Within GGA-PBEsol, neutral H at an interstitial site in monoclinic Ge7S3Se4 in Cm (42-atom cell, from the pure elements) is found to have a formation energy of 1.29 eV. Within GGA-PBEsol, a neutral Ni-on-Ti antisite in Ti2WNi in P4/mmm (32-atom cell, from the pure elements) is found to have a formation energy of 0.85 eV. Within r²SCAN, a neutral vacancy on the Sr sublattice in cubic intermetallic Ba2Sr6Au in Fm-3m (36-atom cell, from the pure elements) is found to have a formation energy of 1.41 eV. Within SevenNet-0 (machine-learned potential), neutral Nb on the vanadium site in hexagonal TaNb2VN4 (tantalum niobium vanadium nitride) in P-6m2 (32-atom cell, from the pure elements) is found to have a formation energy of -0.47 eV. A neutral vacancy on the Zn sublattice (next to 4 S) in monoclinic Mg2Zn3S4Se in Cm (30-atom cell, from the pure elements) was studied in MACE-MPA-0 (machine-learned potential), where its formation energy equals 3.60 eV. Within GGA-PBEsol, a neutral native N interstitial in orthorhombic La3AgN (lanthanum silver nitride) in Cmcm (30-atom cell, from the pure elements) is found to have a formation energy of -1.88 eV. A neutral vacancy on the C sublattice (next to 3 Ta and 3 W) in rhombohedral Ti2WTa2C5 (titanium tungsten tantalum carbide) in R3m (40-atom cell, from the pure elements) was studied in GGA-PBEsol, where its formation energy equals -0.35 eV. Within OFR2, a neutral Ga vacancy in GaAl3N2As2 in Pm (32-atom cell, from the pure elements) (remark: doubtful: it includes the strain energy of another functional's geometry) is found to have a formation energy of 2.77 eV. A neutral vacancy on the Mn sublattice (13-fold site) in hexagonal Mn6BGe2 in P-62m (27-atom cell, from the pure elements) was studied in r²SCAN, where its formation energy equals 1.48 eV. Within rev-vdW-DF2, a neutral Zn interstitial in LaPt2Zn2 in P4/mmm (30-atom cell, from the pure elements) (remark: doubtful: it includes the strain energy of another functional's geometry) is found to have a formation energy of 0.88 eV. A neutral vacancy on the Li sublattice in elpasolite K2LiAlH6 (40-atom cell, from the pure elements) was studied in HSE (remark: doubtful: it includes the strain energy of another functional's geometry), where its formation energy equals 3.33 eV. A neutral vacancy on the Te sublattice (next to 1 Ca, 3 Pb and 2 Sn) in monoclinic CaPb2SnTe4 (calcium lead tin telluride) in P2/m (32-atom cell, from the pure elements) was studied in MACE-MPA-0 (machine-learned potential), where its formation energy equals 1.90 eV.